DFT results

| formula | symmetry | case | theory | remark | isotropic component of the aluminum-27 hyperfine interaction [MHz] | ²⁷Al dipolar hyperfine coupling b (A_∥ = a_iso + 2b) [MHz] |
|---|---|---|---|---|---|---|
| sapphire (aluminum(III) oxide) | - | Ca-Si pair (Ca_Al–Si_Al), charge +2, spin 1, about C1 symmetry, nucleus: Al with 6 O at 1.80 to 2.20 Å, 2.2 Å from the atom with the most spin | HSE | the isotropic part lacks core polarization | -11.5 | 0.25 |
| wurtzite AlN | P63mc | Ca on Al's site next to O on N's site, charge +1, spin 1/2, about C1 symmetry, nucleus: Al with 4 N at 1.86 to 1.91 Å, 1.91 Å from the atom with the most spin | PBEsol on HSE06 geometries | the isotropic part lacks core polarization | -19.8 | 0.45 |